Calculated properties

According to harmonic transition-state theory on rev-vdW-DF2, Ir(CH₂CHCH)(CO)₃* dissociation into Ir(CO)₃* and CH₂CHCH* on Ir(100) (remark: this method missed its lab check on barriers) has a log10 of the forward rate constant in s⁻¹ (200 °C) of 11.3, a log10 of the forward rate constant in s⁻¹ (300 °C) of 11.6, a log10 of the forward rate constant in s⁻¹ (400 °C) of 11.7 and a log10 of the backward rate constant in s⁻¹ (300 °C, per site at unit coverages) of 7.8.
According to DFT-HSE06, Lu_Hf–Sc_Hf in m-hafnium oxide (charge -1, spin 1/2, about C1 symmetry, nucleus: O with 3 Hf at 2.04 to 2.19 Å, 2.71 Å from the atom with the most spin) (remark: this charge is never the stable one) has an isotropic ¹⁷O hyperfine coupling a of -10.9 MHz, an axial ¹⁷O hyperfine coupling b (A∥ = a + 2b) of -8.87 MHz, a net spin on the atom (in its Voronoi cell) of 0.050 electrons, a net s spin on the atom (in its PAW sphere) of 0.002 electrons and a net p spin on the atom (in its PAW sphere) of 0.046 electrons.